Computed values

## PbAu2SiSe4 (I222)
GGA-PBEsol results
remark: doubtful: it relaxed to a cell whose proportions differ from the given one's by over 8%
E_f: -0.25 eV per atom

## Co₂Ni₂GeSi (P4mm)
WC results
remark: doubtful: it includes the strain energy of another functional's geometry
E_f: -0.28 eV per atom

## Fe6PtNi (Fm-3m)
MACE-MPA-0 (machine-learned potential) results
E_f: 0.00 eV per atom

## Ni₂AgSn (Amm2)
SCAN results
remark: doubtful: it includes the strain energy of another functional's geometry
E_f: 0.09 eV per atom

## LiPt4Ni2Pd2 (Imm2)
r²SCAN+rVV10 results
remark: doubtful: it includes the strain energy of another functional's geometry
E_f: -0.13 eV per atom

## hexagonal TiB₂
PET-OMat-S (machine-learned potential) results
E_f: -1.04 eV per atom
expt.: formation enthalpy = -77.4 kcal/mol (298 K, oxygen bomb calorimetry)

## Nb₄Ga₃ (P6/mmm)
PET-OMAD-S (machine-learned potential) results
E_f: -0.29 eV per atom

## LaRuRhPt3 (Imma)
SevenNet-l3i5 (machine-learned potential) results
E_f: -0.54 eV per atom

## Pb₄SnS₃Se₂ (I4/mmm)
MACE-MPA-0 (machine-learned potential) results
E_f: -0.52 eV per atom

## AgAuGa2O4 (C2)
r²SCAN+rVV10 results
remark: doubtful: it includes the strain energy of another functional's geometry
E_f: -1.15 eV per atom

## TaCu₄Al₃ (P4/mmm)
HSE results
E_f: -0.15 eV per atom

## Al₃B₄P₅As₂ (Imm2)
PET-OMAD-S+D3(BJ) (machine-learned potential) results
E_f: -0.21 eV per atom